Compound & Symmetry & Case & Functional & Remark & Surface energy [J/m2] & lab value \\
\hline
CuPtCo & P3m1, #156 & (11-20) surface plane, d_slab = 4.0 Å & GGA-PBEsol & - & 2.26 & - \\
ilmenite-type LiNbO3 & R-3 & (10-11) surface, 8.7 Å film & vdW-DF2 & doubtful: it includes the strain energy of another functional's geometry & 0.89 & - \\
AuCoFe2 & Pmmm, #47 & (110) surface plane, d_slab = 4.3 Å & DFT-LDA & doubtful: it includes the strain energy of another functional's geometry & 2.04 & - \\
MnP-type CrP & Pnma, #62 & (001) surface plane, d_slab = 8.8 Å & GGA-PBEsol & doubtful & 2.66 & - \\
hexagonal CdSe & - & (11-20) surface plane, d_slab = 4.3 Å & DFT-LDA & doubtful: it includes the strain energy of another functional's geometry & 0.36 & - \\
CuInTe2 & I-42d & (110) surface, 8.7 Å film & PET-OMat-S (machine-learned potential) & - & 0.28 & - \\
FeAsCl & Pmn21, #31 & (010) surface plane, d_slab = 22.9 Å & PET-MAD-S 1.6 (machine-learned potential) & - & 1.78 & - \\
AlZnMn2 & P4/mmm, #123 & (110) surface plane, d_slab = 3.8 Å & MACE-MPA-0 (machine-learned potential) & - & 1.71 & - \\
Ta2V3CN4 & I4/mmm & (110) surface, 8.4 Å film & GGA-PBEsol & - & 1.28 & - \\
Cu4SrAs2 & R-3m, #166 & (10-10) surface plane, d_slab = 3.6 Å & PET-OMat-S (machine-learned potential) & - & 0.96 & - \\
h-MgO & P63/mmc & (10-10) surface, 12.2 Å film & rSCAN & doubtful: it includes the strain energy of another functional's geometry & 1.25 & MgO (Fm-3m): mean surface energy 1 J/m² (298 K) \\
ordered Sc0.5In0.5N & P4/mmm, #123 & (110) surface plane, d_slab = 4.6 Å & GGA-PBE & doubtful: it includes the strain energy of another functional's geometry & 0.88 & - \\
LuOF & R-3m, #166 & (0001) surface plane, d_slab = 18.6 Å & PBEsol+D3(BJ) & - & 1.58 & - \\
CuPt-ordered Ga0.5Al0.5As & R3m, #160 & (11-20) surface plane, d_slab = 4.1 Å & WC & doubtful: it includes the strain energy of another functional's geometry & 0.64 & - \\
AgTi2 & I4/mmm, #139 & (110) surface plane, d_slab = 4.0 Å & r²SCAN & - & 1.88 & - \\
MnAu2 & I4/mmm & (001) surface, 17.2 Å film & GGA-PBE & doubtful: it includes the strain energy of another functional's geometry & 1.17 & - \\
Fe2BaP2O8 & P-1, #2 & (100) surface plane, d_slab = 4.0 Å & vdW-DF-C09 & doubtful: it includes the strain energy of another functional's geometry & 0.83 & - \\
TaSTe & I-4m2, #119 & (001) surface plane, d_slab = 15.7 Å & vdW-DF2 & doubtful: it includes the strain energy of another functional's geometry & 0.14 & - \\
La2O3 & P-3m1 & (0001) surface, 5.9 Å film & GGA-PBE & - & 0.63 & - \\
tetrarooseveltite (BiAsO4) & - & (001) surface plane, d_slab = 5.8 Å & SevenNet-0 (machine-learned potential) & - & 0.43 & - \\
rutile ZnF2 & P42/mnm, #136 & (001) surface plane, d_slab = 6.3 Å & SevenNet-0 (machine-learned potential) & - & 0.56 & - \\
GaAlSb2 & R3m & (11-20) surface, 6.6 Å film & GGA-PBE & - & 0.52 & - \\
delafossite CoPdO2 & R-3m, #166 & (10-10) surface plane, d_slab = 5.8 Å & CHGNet 0.3.0 (machine-learned potential) & - & 0.91 & - \\
ZnBeSe2 & I-42d, #122 & (110) surface plane, d_slab = 9.7 Å & PET-MAD-S 1.6 (machine-learned potential) & - & 0.49 & - \\
InAlN2 & P3m1 & (11-20) surface, 6.6 Å film & PET-MAD-S 1.6 (machine-learned potential) & - & 1.52 & - \\
alpha-Fe & - & (110) surface plane, d_slab = 8.0 Å & GGA-PBEsol & doubtful: it includes the strain energy of another functional's geometry & 2.91 & Fe (Im-3m): mean surface energy 2 J/m² \\
ZnCuS2 & P3m1, #156 & (11-20) surface plane, d_slab = 3.8 Å & PET-MAD-S 1.6 (machine-learned potential) & - & 0.46 & - \\
ordered Ge0.5Si0.5O2 & I41md, #109 & (110) surface plane, d_slab = 6.5 Å & rigid-ion Morse (force field) & - & 1.87 & - \\
rutile-type SiO2 & - & (110) surface plane, d_slab = 14.8 Å & BKS (force field) & - & 2.94 & SiO2 (phase not stated): mean surface energy 0.287 J/m² (surface free energy in vacuo) \\
Pd3Zn & P63/mmc & (0001) surface, 9.0 Å film & GGA-PBE & - & 1.23 & - \\
ordered AlP0.5As0.5 & Pmn21, #31 & (110) surface plane, d_slab = 13.6 Å & PET-OMat-S (machine-learned potential) & - & 0.69 & - \\
Zn4HgSe3Te2 & R3m, #160 & (11-20) surface plane, d_slab = 4.2 Å & GGA-PBEsol & - & 0.21 & - \\